## ZnCaP [C2/m, no. 12], (001) face, 12.5 Å film
N12 results
surface energy: 0.43 J/m2

## Zn4Mg8Sr [C2/m, no. 12], neutral antisite Zn on the Mg sublattice (12-fold site), 26-atom cell
r2SCAN results
mean outward shift of the defect site's first shell of neighbours: -0.056 Å
largest shift of a host atom: 0.099 Å

## NiPdCo4 [P3m1, no. 156], (11-20) face, 7.6 Å film
PBEsol results
surface energy: 2.48 J/m2

## CoFeB [Ima2, no. 46]
PBEsol results
calculated band gap: 0.00 eV

## NbTiCN [C2/m, no. 12]
PBEsol results
elastic Debye temperature: 821.1 K

## PtCl2Br2 [P-1, no. 2], S atom occupying a Br lattice site, 1 in 14
HSE06+D3(BJ) results
calculated widest gap near the Fermi level: 1.531 eV
calculated gap between filled and empty levels: 1.531 eV
net spin moment of the cell: 1 μB
largest spin moment on one atom: 0.616 μB

## Mo2TiSi2C5 [R3m, no. 160], neutral Si vacancy (site 1 of 2), 40-atom cell
rev-vdW-DF2 results
density of states within about 0.4 eV of the Fermi level: 0.394 states/eV per atom

## AlCu3Ca2 [P6_3/mmc, no. 194]
r2SCAN results
energy of formation: -0.18 eV/atom